Crystal	Symmetry	Functional	Remark	Heat of formation [eV per atom]
ScPdGa	Pnma	PBEsol	-	-0.89
Ca₃AuIn₃Ge₂	P6̄2m	HSE06	doubtful: it includes the strain energy of another functional's geometry	-0.62
CaNiIn₂	Cmcm	r2SCAN	-	-0.44
KTlAu₂Te₂	P3̄m1	PBEsol	-	-0.38